Simulation summary

H_i in the interfacial region of GeO2 on Ge(111), 2.2 Å into the amorphous GeO2 from interface 1, bonded to 1 O at charge +1, bonded to 1 O at charge -1 by HSE06 (remark: one site in one model) => total spin magnetic moment (q = +1) 0.00 μB, d(H–O), shortest bond of the H atom, q = +1 1.023 angstrom, intrinsic atomic orbital (IAO) partial charge of H in charge state +1 0.39 e
bixbyite In2O3 (Ia-3), P on O's site, charge +3, P relaxed off the site, like an interstitial beside a vacancy, no free-carrier scattering by r2SCAN + T-matrix and Boltzmann transport (remark: this method missed its lab check on dopants that give free carriers; the defect's scattering is probably a little low) => critical defect density nc for a 10% loss of lattice thermal conductivity (LTC) at 300 K 7.7e+18 per cm³, critical defect density nc for a 50% loss of lattice thermal conductivity (LTC) at 300 K 1.5e+20 per cm³
β-Si3N4(0001) with mixed NH2 (6.0 per nm²) and NH (6.0 per nm²) termination, reaction N-H* + Fe(iPr-amd)2 → N-Fe(iPr-amd)* + HiPr-amd (first ligand exchange; iPr-amd = N,N'-diisopropylacetamidinato), 1.50 nm² cell by ωB97M-V//r2SCAN+rVV10 (remark: r2SCAN+rVV10 missed its lab check on barriers) => barrier height referenced to the adsorbed state 0.52 eV, ETS − E(separated reactants) -0.54 eV, activation energy of the reverse step, largest rise from a minimum to a saddle 0.27 eV, overall reaction barrier, maximum energy rise from any state to a subsequent state, including product desorption 1.25 eV
a-SiOₓ (x = 1.75, Si40O70 model), reaction Si-Si + NH3 → Si-NH2 + H-Si of one molecule with one Si-Si bond, at one 2.3 Å bond picked for a low product, with the attacked Si bonded to 3 O and 1 Si, and the leaving Si to 3 O and 1 Si at angles of 110°, 110° and 111° to the bond, with the molecule beside it, before it reacts by r2SCAN+rVV10 (remark: the glass is a bond-switching model) => d(Si_attacked–Si_leaving) 2.30 angstrom, Si–N distance (attacked atom to the molecule's N) 2.01 angstrom, distance between the N of the molecule and the transferred H 1.02 angstrom, Si(leaving)–H(transferred) distance 3.32 angstrom
gas-phase ion-pair formation e⁻ + S(NEtMe)2 → S(NEtMe)⁻ + NEtMe⁺ (rearranged) + e⁻ by CCSD(T)//ωB97X-D3(BJ) (remark: not checked against measurements) => thermochemical threshold at 0 K 6.01 eV
one Mn interstitial in organosilicate glass (SiCOH) with one CH3 per Si, charge 0, mean over cells' lowest sites by DD-PBE0 on r2SCAN geometries (remark: not checked against measurements; the glass is a bond-switching model) => solution energy relative to a free manganese atom -0.47 eV
clean monoclinic HfO2(001) surface, C atom (bonded to H, 2 C and Co; one of 5 alike) of intact adsorbed CoCp(CO)2, coverage 0.95 per nm² by HSE06 ΔSCF on r2SCAN+rVV10 geometries (remark: not checked against measurements; the surface is metastable, as it has a lower form; a bond of the surface opens; less sure, as electrons probably drifted into a level that the hole pulls down) => core-level C 1s binding-energy shift (relative to C bonded to H, 2 C and Co in gaseous CoCp(CO)2) -0.86 eV
Ta5N6 (P6_3/mcm), Ru in an interstitial position by PBEsol on r2SCAN geometries (remark: not checked against measurements) => E_sol(Ru) vs. bulk Ru 4.11 eV